According to r²SCAN, Ta4BC2 (Cmcm, No. 63) has a permittivity at 633 nm (ε1) of -1.6 and a permittivity at 633 nm (ε2) of 26.
According to r²SCAN, the 99Ru Mössbauer effect in Sr2RuZnN (P4/mmm, No. 123) has an isomer shift against Ru metal (Ru) of -0.01 mm/s, a quadrupole coupling (Ru) of -1.54 mm/s, a field gradient Vzz (Ru) of -19.9 ×10²¹ V/m² and a field gradient's asymmetry (Ru) of 0.00.
According to r²SCAN, Ca2Co2Rh2IrB4 (Fmmm, No. 69) has a bulk modulus of 184 GPa.
At the r²SCAN level, Zr5Ti4Ir4 (I4/m, No. 87) shows an electrons per atom (filled shells, Zr 4d) of 3.0, a band centre from the Fermi level (filled shells, Zr 4d) of -2.18 eV, an electrons per atom (filled shells, Ti 3d) of 2.9, a band centre from the Fermi level (filled shells, Ti 3d) of -1.97 eV, an electrons per atom (filled shells, Ir 5d) of 7.9 and a band centre from the Fermi level (filled shells, Ir 5d) of -3.43 eV.
According to r2SCAN+U, UW3O11 (Pmma, No. 51) has a mean Bader charge (U) of 2.95 e, a mean Bader charge (W) of 3.17 e and a mean Bader charge (O) of -1.13 e.
At the r²SCAN level, SrTiV2O8 (C2/c) shows an energy above hull of 0.0 meV/atom, a cohesive energy of 6.18 eV/atom and a density of 3.55 g/cm³.
According to r²SCAN, Zr2In9 (P-3m1) has a permittivity at 633 nm (ε1) of -7.3 and a permittivity at 633 nm (ε2) of 32.
According to HSE06, RbK2TlI4 (P2/m, No. 10) has a calculated least direct gap of 4.30 eV, a calculated band gap with spin-orbit coupling of 3.87 eV and a calculated least direct gap with spin-orbit coupling of 3.90 eV.
At the r2SCAN+U level, In2NpI4Br2 (C2/m, No. 12) shows an energy above hull of 144 meV/atom and a density of 4.83 g/cm³.
According to r2SCAN+rVV10, CsZn2ScBr8 (R-3) has an energy of formation of -1.49 eV/atom.
According to r²SCAN, WMo (P21/m, No. 11) has a permittivity at 633 nm (ε1) of 5.1 and a permittivity at 633 nm (ε2) of 29.
At the r²SCAN level, CrPd12Sb3 (P4/mmm, No. 123) shows a states at the Fermi level per eV per atom of its element (Cr 3d) of 0.95, a states at the Fermi level per eV per atom of its element (Pd 4d) of 0.20, a states at the Fermi level per eV per atom of its element (Sb 5s) of 0.020 and a states at the Fermi level per eV per atom of its element (Sb 5p) of 0.27.